{"formula": "BaCu9Si4", "sg": "I4/mcm", "xc": "r²SCAN", "real part of the dielectric function at 633 nm": 4.1, "Im(ε) at 633 nm": 25}